Calculated properties

## IrIn2 (#70), indium 3d core state, reference: indium, in space group 139
r2SCAN results
binding energy EB (EF = 0): 443.68 eV
chemical shift of the core level: -0.22 eV
initial-state contribution to the core-level shift: -0.31 eV
final-state screening contribution to the chemical shift: 0.09 eV

## rubidium hexafluoroarsenate (#148), conduction-band electrons
HSE06 + SOC results
highest power factor normalised by the relaxation time at room temperature: 3.6 ×10¹⁰ W/(m K² s)
highest power factor normalised by the relaxation time at 600 K: 9.7 ×10¹⁰ W/(m K² s)
highest power factor normalised by the relaxation time at 900 K: 16 ×10¹⁰ W/(m K² s)

## niobium dioxide (#13)
r²SCAN + SOC results
remark: The undoped crystal's own electrons and holes change the coefficient by 10 μV/K or more up to 10²¹ per cm³ at 300 K, up to 10²¹ at 600 K and up to 10²¹ at 900 K, and the second set's often at heavier doping and lower temperature too. Those values, of which some even have their sign reversed, hang on the overlap, and on giving electrons and holes the same relaxation time. r2SCAN can close a real gap
ni(300 K): 8.9e+20 per cm³
ni(600 K): 1.1e+21 per cm³
ni(900 K): 1.4e+21 per cm³

## BaGa2Se2S2 (Cccm), at 300 K
r²SCAN+rVV10 results
κL along a in a single 100 nm grain: 4.0 W/m-K
lattice thermal conductivity κL of an individual 100 nm crystallite along the b axis: 1.6 W/m-K
intragrain lattice thermal conductivity along c for a grain size of 100 nm: 1.2 W/m-K

## ErNiGa2 (#63)
r2SCAN results
linear strain along a (%) per 1% increase in volume: 0.13
percent change in lattice parameter b per 1% change in volume: 0.48
axial strain εc (%) at a volume strain of 1%: 0.39

## BaGa2Sb2O7 (#155)
r2SCAN results
ordinary index of refraction no (E ⊥ c): 1.876
refractive index for polarisation parallel to the c-axis: 1.751

## Ba3La2(CO3)5F2 (#12)
r2SCAN results
ion-clamped dielectric constant: 2.96
ionic permittivity: 7.77
refractive index n: 1.72
n_max − n_min: 0.155
reflectance in the transparent region below the gap: 0.070
αel: 34.2 Å³ per formula unit

## Y3Si6N11 (#100)
r2SCAN results
remark: signs depend on the cell's orientation
piezoelectric matrix element e15 (stress-charge form): -0.80 C/m²
piezoelectric matrix element e31 (stress-charge form): -0.48 C/m²
piezoelectric matrix element e33 (stress-charge form): -1.48 C/m²

## Mg2VSbO6 (R3), at 600 K
r2SCAN results
median mean free path Λ of thermal energy carriers: 21 nm
v_median of heat-carrying phonons: 4.1 km/s
median relaxation time of heat-carrying phonons: 4.9 ps

## MgSn2O5 (#63), at 600 K
r2SCAN results
median mean free path Λ of thermal energy carriers: 33 nm
v_median of heat-carrying phonons: 3.3 km/s
median relaxation time of heat-carrying phonons: 8.3 ps

## Na2Mg(SeO4)2·2H2O (#2), conduction-band electrons
r²SCAN + SOC results
thermopower S with 1e+18 carriers/cm³ at room temperature: -416 uV/K
thermopower S with 1e+19 carriers/cm³ at room temperature: -224 uV/K
thermopower S with 1e+20 carriers/cm³ at room temperature: -75 uV/K

## MgHgZn2S4 (I-42m), at 300 K
r2SCAN results
κL along a in a single 100 nm grain: 2.2 W/m-K
lattice thermal conductivity κL of an individual 100 nm crystallite along the b axis: 2.2 W/m-K
intragrain lattice thermal conductivity along c for a grain size of 100 nm: 1.6 W/m-K